Computed values

DFT (r2SCAN) run on tetragonal LiPt2H7 (space group No. 139) finished: q_Bader(H) = -0.12 e
DFT (r2SCAN) run on rhombohedral LiTa2H6 (space group No. 166) finished: q_Bader(H) = -0.65 e